DFT results

Calculations on a neutral Cr vacancy in CrAu3 [I4/mmm] (32-atom cell, Au-rich) with r2SCAN+rVV10 (remark: doubtful: it includes the strain energy of another functional's geometry) yield a formation enthalpy of 0.65 eV.
Calculations on a neutral B interstitial in La2Au7Al3 [P2/m] (24-atom cell, from the pure elements) with r2SCAN+SOC (remark: doubtful: it includes the strain energy of another functional's geometry) yield a formation enthalpy of 1.84 eV.
With hybrid DFT (HSE06), we obtain for the V_O^× defect (site 3 of 4) in Mg6CdZnO8 [C2/m] (32-atom cell, from the pure elements) a formation enthalpy of 4.47 eV.
Calculations on the Se_i^× defect in Cd7S5Se2 [I-4m2] (28-atom cell, from the pure elements) with DFT-LDA (remark: doubtful: it includes the strain energy of another functional's geometry) yield a formation enthalpy of 1.36 eV.
With DFT (r2SCAN), we obtain for the O_i^× defect in Sc2GeTe [R-3m] (28-atom cell, from the pure elements) a formation enthalpy of -2.86 eV.
Calculations on the V_Co^× defect in Fe2CoPt9 [P4/mmm] (48-atom cell, from the pure elements) with DFT (r2SCAN) (remark: not the ground state) yield a formation enthalpy of 0.95 eV.
Calculations on the Sb_i^× defect in BaMg2Sb2 [C2/c] (40-atom cell, from the pure elements) with DFT (r2SCAN) yield a formation enthalpy of 1.64 eV.
With BEEF-vdW, we obtain for the Au_Ir^× defect in Ir2AuZn3 [Cmmm] (24-atom cell, from the pure elements) (remark: doubtful: it includes the strain energy of another functional's geometry) a formation enthalpy of 0.55 eV.
With DFT (PBEsol), we obtain for the V_Zn^× defect in Pd2Au5Zn [Pbam] (32-atom cell, from the pure elements) a formation enthalpy of 1.91 eV.
Calculations on the V_Hf^× defect in HfZr2TaN4 [P3m1] (32-atom cell, from the pure elements) with MACE-MPA-0 (machine-learned potential) yield a formation enthalpy of 3.22 eV.
Calculations on a neutral Nb vacancy (site 1 of 3) in Ta5Nb3C4 [Cm] (36-atom cell, from the pure elements) with r2SCAN+D3(BJ)-ATM yield a formation enthalpy of 5.12 eV.
Calculations on a neutral In vacancy (site 3 of 6) in In6AlAs2Sb5 [Cm] (42-atom cell, from the pure elements) with DFT (PBEsol) yield a formation enthalpy of 1.93 eV.
With r2SCAN+D3(BJ)-ATM, we obtain for the v_Si^× defect (10-fold site) in HfTiV8Si6 [C2] (32-atom cell, from the pure elements) (remark: doubtful: it includes the strain energy of another functional's geometry) a formation enthalpy of 3.50 eV.
With PET-MAD-S 1.6 (machine-learned potential), we obtain for the Sb_i^× defect in Pd7InSb2As2 [C2/m] (48-atom cell, from the pure elements) a formation enthalpy of 0.83 eV.
Calculations on a neutral N vacancy (next to 2 Ga, 1 Mg and 1 Sn) in MgGaSnN3 [Cc] (36-atom cell, from the pure elements) with PET-OMat-S (machine-learned potential) yield a formation enthalpy of 1.92 eV.
With r2SCAN+rVV10, we obtain for the V_Pt^× defect in Hf2Pt3Ni3 [P6_3/mmc] (48-atom cell, from the pure elements) a formation enthalpy of 2.61 eV.